Task: estimate the r2SCAN+SOC result for substitutional Li on the Zn site (Li_{Zn}) in Pt2PdZn4 (space group I4/mmm) (on 1 of 16 sublattice sites).
Answer: density of states within about 0.4 eV of the Fermi level 0.271 states/eV per atom

Q: What does HSE06 hybrid DFT give for Cr3N (space group P312)?
A: The density of states within about 0.4 eV of the Fermi level is 0.654 states/eV per atom.